Simulation summary

Formula, Symmetry, System, Functional, Remark, Surface energy [J/m2]
(100) ordered Sc0.8Al0.2N surface, C2/m, 18.0 Å thick layer, optB88-vdW, doubtful: it includes the strain energy of another functional's geometry, 3.9
(100) alpha-ZrSi surface, -, 3.5 Å thick layer, PET-MAD-S 1.6 (machine-learned potential), -, 2.4
(010) BiSbSe3 surface, Cc, 7.5 Å thick layer, PBE, doubtful: it includes the strain energy of another functional's geometry, 0.2
(110) rocksalt ZnO surface, Fm-3m, 6.0 Å thick layer, rigid-ion Morse (force field), -, 1.9
(100) TiAl3-type Pd3Ta surface, -, 5.9 Å thick layer, r2SCAN+rVV10, doubtful: it includes the strain energy of another functional's geometry, 2.7
VCo2Sn, Fm-3m, "(110) surface, 4.2 Å film", MACE-MPA-0 (machine-learned potential), -, 1.3
Li2ZnGe (lithium zinc germanide), F-43m, "(110)-oriented surface, 6.5 Å thick layer", PBE+D3(BJ), doubtful: it includes the strain energy of another functional's geometry, 1.1
(100) orthorhombic Ni2Ge surface, -, 7.7 Å thick layer, PBE, -, 1.2